First-principles data

When Zr2NbVC2N2 (No. 25) (SL with (m, n) = (1, 1)) is calculated with HSE03+SOC, the density of states within about 0.4 eV of the Fermi level is 0.295 states/eV per atom.

When MoCoRhGa (No. 129) (SL with (m, n) = (1, 1)) is calculated with PET-OMat-S (machine-learned potential), the volume is 13.6 Å³/atom.

We ran PBEsol on NiPtAuZn (No. 123) (SL with (m, n) = (2, 2)) and found that its energy of formation is -0.22 eV/atom.

We ran WC on La2CoNi (P-6m2) (4 + 4 superlattice) (remark: doubtful: it includes the strain energy of another functional's geometry) and found that its energy of formation is -0.03 eV/atom.

When HfNbSe2Te2 (No. 156) is calculated with r2SCAN+rVV10, the density is 7.237 g/cm³, the mean distance to the nearest neighbour is 2.704 Å, the lattice constant a is 3.724 Å, the lattice constant c is 13.08 Å and the mean distance from Se to its 3 nearest neighbours is 2.635 Å.

We ran r2SCAN on Ba2SnPbO6 (No. 123) (SL with (m, n) = (1, 1)) and found that its density is 7.740 g/cm³, its mean distance to the nearest neighbour is 2.252 Å, its lattice constant a is 4.210 Å, its lattice constant c is 8.433 Å, its mean distance from Sn to its 6 nearest neighbours is 2.082 Å and its mean distance from Pb to its 6 nearest neighbours is 2.130 Å.

We ran EAM (force field) on Co5Cu (P-6m2) and found that its volume is 11.2 Å³/atom.

We ran r2SCAN on Mo4Fe (I4/m) and found that its theoretical band gap is 0.00 eV.

When ZrNb2Mn (P4/mmm) is calculated with BEEF-vdW, the volume is 17.5 Å³/atom.

We ran PBEsol on BaLi2Ga (R-3m) and found that its energy of formation is -0.17 eV/atom.

We ran EV93 on Cd4MgHgSe4Te2 (No. 31) (SL with (m, n) = (2, 2)) and found that its hole mass (harmonic mean over directions) is 0.271 m_e.

We ran BLYP on Re2AlGaSi2 (No. 11) (SL with (m, n) = (2, 2)) (remark: doubtful) and found that its mean electron mass is 0.65 m_e.

We ran HSE06 on Sc2VPO8 (I-4m2) (1 + 1 superlattice) and found that its volume is 11.1 Å³/atom.

We ran optB88-vdW on MgAu2Al (P63/mmc) and found that its theoretical band gap is 0.00 eV.

We ran HISS+SOC on a free-standing 2D crystal of PbAt2 (2L, θ = 180°, At atop Pb) and found that its ionization energy is 5.61 eV.

We ran PBEsol on HfSnTe4 (No. 156) (SL with (m, n) = (1, 1)) and found that its energy of formation is -0.43 eV/atom.